- tetragonal Co1 Ni1 Si2 V2 (P-4m2): DFT-PBE (remark: doubtful) DOS near EF (about ±0.4 eV) 0.720 states/eV per atom, electron spin polarization in an energy window around EF 41.70 %
- L12 Cu3Pt: DFT-PBE DOS near EF (about ±0.4 eV) 0.412 states/eV per atom, free-carrier plasma energy averaged over all directions 6.490 eV, bulk resistivity × MFP, directional mean 9.110 10⁻¹⁶ Ω m², mixing enthalpy (reference states: Pt and Cu, both in space group Fm-3m) -135.7 meV/atom
- CoNi3Si8 (Pmmm): LAK DOS near EF (about ±0.4 eV) 0.141 states/eV per atom
- trigonal Fe1 I2 (P-3m1), substitutional silver on the iron site, 25% Ag: DFT-PBE DOS near EF (about ±0.4 eV) 0.914 states/eV per atom, electron spin polarization in an energy window around EF -62.61 %, net spin magnetization integrated over the cell 12.89 μ_B, highest spin magnetic moment among all atomic sites 3.388 μ_B
- SrCaC2As4 (Pmmm), Na substituting for Sr, 1 in 4: revPBE DOS near EF (about ±0.4 eV) 0.184 states/eV per atom
- PdSe2 (Pa-3): optB86b-vdW DOS near EF (about ±0.4 eV) 0.560 states/eV per atom
- hexagonal C2 Nb1 W1 (P-6m2): DFT-PBE DOS near EF (about ±0.4 eV) 0.344 states/eV per atom
- Sn4Re4AsS15 (P3m1): rev-vdW-DF2 DOS near EF (about ±0.4 eV) 0.325 states/eV per atom
- rhombohedral Cd1 Se1 Sn1 Te1 (R3m), substitutional antimony on the tin site, 1 in 7: rVV10 DOS near EF (about ±0.4 eV) 0.206 states/eV per atom
- orthorhombic C4 Nb1 Ta2 Ti1 (Cmmm), substitutional boron on the carbon site (next to 1 Nb, 4 Ta and 1 Ti), 12.5% B: DFT-r2SCAN DOS near EF (about ±0.4 eV) 0.305 states/eV per atom
- NbWS4 (Pmmn), neutral W vacancy, 24-atom cell: PBE+D3(BJ) DOS near EF (about ±0.4 eV) 0.460 states/eV per atom
- monoclinic Ag3 O4 (P21/c), neutral oxygen self-interstitial, 28-atom cell: DFT-PBEsol DOS near EF (about ±0.4 eV) 0.373 states/eV per atom
- orthorhombic Si4 Ti1 Zr1 (Amm2): DFT-PBEsol DOS near EF (about ±0.4 eV) 0.276 states/eV per atom
- trigonal Nb1 S2 Te2 W1 (P3m1), substitutional iodine on the tellurium site (next to 3 W), 1 in 8: r²SCAN+rVV10 (remark: doubtful: the average over energy may be far from the value at the Fermi level itself, and can even change the other way) DOS near EF (about ±0.4 eV) 0.440 states/eV per atom
- fluorite-type Al2Cu (Fm-3m), Sn substituting for Al, 1 in 16: SCAN DOS near EF (about ±0.4 eV) 0.263 states/eV per atom
- trigonal C1 Hf1 N2 Zr2 (P3m1): DFT-PBEsol DOS near EF (about ±0.4 eV) 0.291 states/eV per atom